{"formula": "Mn2TaHf", "sg": "No. 123", "case": "(1 1 0)-oriented surface, 8.7 Å thick layer", "xc": "r²SCAN", "remark": "doubtful", "work function φ [eV]": 4.55}
{"formula": "MnIn", "sg": "P4/mmm", "xc": "GGA-PBEsol", "elastic constant C13 [GPa]": 71.84, "elastic constant C33 [GPa]": 130.2, "elastic constant C44 [GPa]": 71.66, "maximum site-projected spin moment [μ_B]": 2.870, "Poisson's ratio (Voigt–Reuss–Hill average)": 0.258, "vL (polycrystal) [km s⁻¹]": 4.456}
{"formula": "Ta3Zr3SiGe2", "sg": "No. 174", "xc": "HISS", "calculated energy gap [eV]": 0.00}
{"formula": "Si2CSn", "sg": "No. 42", "case": "(1 0 0)-oriented surface, 12.8 Å thick layer", "xc": "LDA", "VBM depth below vacuum [eV]": 5.04}
{"formula": "InMgF5", "sg": "No. 15", "case": "lead on the indium site (PbIn), 1-in-4 replacement", "xc": "DD-r²SCANH", "remark": "doubtful", "calculated widest band gap in the vicinity of the Fermi level [eV]": 4.303}
{"formula": "zinc-blende cadmium(II) selenide", "sg": "No. 216", "case": "mercury on the cadmium site (HgCd), 1-in-16 replacement", "xc": "MACE-MPA-0 (machine-learned potential)", "energy of substitution [eV]": 0.85}
{"formula": "MgAg2TiSe4", "sg": "I-4", "case": "neutral Ti-on-Mg antisite, 32-atom cell", "xc": "PBE0", "remark": "doubtful", "calculated widest band gap in the vicinity of the Fermi level [eV]": 1.575}
{"formula": "PtNi", "sg": "No. 12", "experimental value": "PtNi (disordered, Fm-3m): saturation moment per atom 0.25 μB (disordered, vibrating sample magnetometer)", "xc": "r²SCAN", "magnetic moment per atom [Bohr magnetons per atom]": 0.62}
{"formula": "TiSn2S6", "sg": "P-31m", "xc": "LDA", "remark": "doubtful: it relaxed to a cell whose proportions differ from the given one's by over 8%", "cell volume per atom [A^3/atom]": 20.5}
{"formula": "In4Ag2Sc", "sg": "No. 123", "case": "zinc on the indium site (ZnIn), 1-in-16 replacement", "xc": "HSE", "remark": "doubtful: it includes the strain energy of another functional's geometry", "energy of substitution [eV]": 0.24}
{"formula": "Ag9Cu", "sg": "Pmmm", "case": "(110) surface, 9.3 Å film", "xc": "r²SCAN+D3(BJ)-ATM", "work function φ [eV]": 4.38}
{"formula": "ordered Cd0.25Mg0.25Hg0.5S0.75Se0.25", "sg": "No. 6", "xc": "optB88-vdW", "calculated energy gap [eV]": 0.46}
{"formula": "Mn2CoCuZn4", "sg": "Pmmm", "xc": "SevenNet-0 (machine-learned potential)", "cell volume per atom [A^3/atom]": 13.0}
{"formula": "UB2C", "sg": "No. 166", "case": "phosphorus on the carbon site (PC), 1-in-6 replacement", "xc": "LDA", "density of states within about 0.4 eV of the Fermi energy [states/eV per atom]": 1.091, "spin polarisation of the electronic states near the Fermi level [%]": 23.92, "net magnetic moment of the simulation cell (spin only) [μ_B]": 7.046, "maximum site-projected spin moment [μ_B]": 1.093}
{"formula": "Ba4PtO6", "sg": "R-3c", "case": "Fe substituting for Pt, 1 in 4", "xc": "DD-r²SCANH", "net magnetic moment of the simulation cell (spin only) [μ_B]": 4, "maximum site-projected spin moment [μ_B]": 3.847}
{"formula": "ordered TiAgCuAl0.75Ga0.25", "sg": "No. 215", "xc": "LDA", "remark": "doubtful: it includes the strain energy of another functional's geometry", "TiAgCuAl–TiAgCuGa mixing energy (F-43m endmembers as reference) [meV/atom]": 0.144}